Calculated properties

When Ni8As2P (#12) is calculated with PET-OMat-S (machine-learned potential), the energy of formation is -0.27 eV per atom. We ran DFT-PBEsol on Cu2Rh5 (#71) and found that its energy of formation is 0.06 eV per atom. We ran r²SCAN+rVV10 on Ir2NiAg3 (C2/m) and found that its energy of formation is 0.37 eV per atom. We ran DFT-PBEsol on Sn4Ge2S3Te3 (#6) and found that its energy of formation is -0.28 eV per atom. We ran DFT-r2SCAN on Ni2La3N3P2 (#139) and found that its energy of formation is -1.36 eV per atom. When Au2HgSiSSe3 (Cm) is calculated with MACE-MPA-0 (machine-learned potential), the energy of formation is -0.19 eV per atom. When InGaZn2 (#51) is calculated with optB88-vdW (remark: doubtful: it includes the strain energy of another functional's geometry), the energy of formation is 0.10 eV per atom. When Zn2CdSTe2 (#21) is calculated with DFT-r2SCAN, the energy of formation is -0.47 eV per atom. We ran DFT-PBEsol on Sc5Ni (C2/m) and found that its energy of formation is -0.13 eV per atom. We ran r²SCAN+SOC on ScAuS2 (R-3m) (remark: doubtful: it includes the strain energy of another functional's geometry) and found that its energy of formation is -1.10 eV per atom. When ScSeCl (#59) is calculated with DFT-r2SCAN (remark: doubtful: it includes the strain energy of another functional's geometry), the energy of formation is -2.19 eV per atom. When Ru4NiGe5 (C2/m) is calculated with DFT-PBEsol, the energy of formation is -0.21 eV per atom. When Al2Zn2FeMn3 (#69) is calculated with AM05 (remark: doubtful: it includes the strain energy of another functional's geometry), the energy of formation is -0.09 eV per atom. We ran DFT-r2SCAN on ZrHf2Cu6As6 (#162) and found that its energy of formation is -0.53 eV per atom. We ran r²SCAN+rVV10 on Al4CoPt2 (#123) and found that its energy of formation is -0.88 eV per atom. When Ga8P7As (#42) is calculated with DFT-r2SCAN, the energy of formation is -0.51 eV per atom.